Computed values

With r2SCAN+rVV10, we obtain for NbCs$_{3}$OS$_{3}$ (R3m, No. 160) a V$_{zz}$ at the Cs nucleus of -15.5 ×10²¹ V/m², a quadrupole asymmetry parameter for cesium of 0.07, a magnitude of e²qQ/h at the Cs site of 1.29 MHz, a Cs NQR frequency ν$_{NQR}$ (highest line) of 0.276 MHz, a V$_{zz}$ at the Nb nucleus of -0.53 ×10²¹ V/m² and a quadrupole asymmetry parameter for niobium of 0.00.
With HSE06, we obtain for Y$_{2}$Br$_{3}$ (C2/m, No. 12) a computed energy band gap of 1.2 eV.
Calculations on Au$_{6}$Zr$_{5}$Sc (Cm, No. 8) with r2SCAN yield a N(E$_{F}$) including spin-orbit coupling of 0.60 per eV per atom.
With r2SCAN, we obtain for Fr2NbOF5 (I4mm) a V$_{zz}$ at the O nucleus of -5.38 ×10²¹ V/m², a quadrupole asymmetry parameter for oxygen of 0.00, a magnitude of e²qQ/h at the O site of 3.33 MHz and an O NQR frequency ν$_{NQR}$ (highest line) of 0.999 MHz.
Calculations on C5H4ClNO2 (P21/c) with r2SCAN+rVV10 yield a conduction-band effective mass of 5.00 m₀.
Calculations on In$_{6}$S$_{7}$ (P2$_{1}$/m, No. 11) with r2SCAN yield a bulk-to-shear modulus ratio of 2.00, a speed of sound (longitudinal) of 3.86 km s⁻¹, a transverse sound velocity of 2.11 km s⁻¹, a mean acoustic wave velocity of 2.36 km s⁻¹, a T$_{D}$ of 245 K and a minimum phonon thermal conductivity of 0.55 W/mK.
With r2SCAN, we obtain for TbZn3 (Pnma) a CIE L* of 78, an a* of 1, a yellowness (b*) of 0.00 and a CIE 1976 a,b chroma of 1.
With r2SCAN, we obtain for Al$_{2}$Mg$_{15}$La$_{2}$ (R$\bar{3}$m, No. 166) a wavelength of the dip in R(λ) of 480 nm and a reflectance at the dip minimum of 70 %.
Calculations on Cm$_{6}$OsO$_{12}$ (R$\bar{3}$, No. 148) with HSE06 yield a computed energy band gap of 0.1 eV.
Calculations on VPd6Ag3 (P21/m) with r2SCAN yield a formation energy per atom of -0.1 eV per atom.
Calculations on MgGaAl14 (Amm2) with r2SCAN yield a free-carrier plasma frequency of 9.25 eV, a square root of the mean-square Fermi velocity of 11.9 ×10⁵ m/s, a product of electrical resistivity ρ and carrier mean free path λ of 7.24 ×10⁻¹⁶ Ω m², a ħω_p,min of 8.90 eV, a max. plasma freq. of 9.77 eV and a ρ × λ (best axis) of 6.69 ×10⁻¹⁶ Ω m².
With r2SCAN, we obtain for HfNa$_{2}$S$_{3}$ (C2/m, No. 12) a shortest Hf–S bond length of 2.55 angstrom and a shortest Na–S bond length of 2.73 angstrom.
With r2SCAN+U, we obtain for V$_{2}$FeCuO$_{7}$ (C2, No. 5) an elastic constant C$_{44}$ of 50.5 GPa, an elastic constant C$_{55}$ of 55.2 GPa, an elastic constant C$_{66}$ of 38.1 GPa, an elastic constant C$_{15}$ of 6.7 GPa, an elastic constant C$_{25}$ of 12.9 GPa and an elastic constant C$_{35}$ of 15.2 GPa.
Calculations on IrFe$_{6}$Ge (P4/mmm, No. 123) with r2SCAN yield a 3d-projected local density of states at the Fermi level per eV per iron atom of 0.62, a 5d-projected local density of states at the Fermi level per eV per iridium atom of 0.30, a 4s-projected local density of states at the Fermi level per eV per germanium atom of 0.062 and a 4p-projected local density of states at the Fermi level per eV per germanium atom of 0.26.
Calculations on TlK$_{5}$F$_{6}$ (C2/m, No. 12) with r2SCAN yield an average Bader volume of K of 19.4 Å³, an average Bader volume of Tl of 29.2 Å³ and an average Bader volume of F of 17.5 Å³.
Calculations on NbMgO$_{3}$F (C2/m, No. 12) with r2SCAN yield a shortest Nb–O bond length of 1.76 angstrom and a shortest Mg–F bond length of 1.98 angstrom.